Crystal  Space group  Functional  net spin moment [Bohr magnetons per atom]
Sc6CoIr3Sn2  I4mm  HSE06  0.08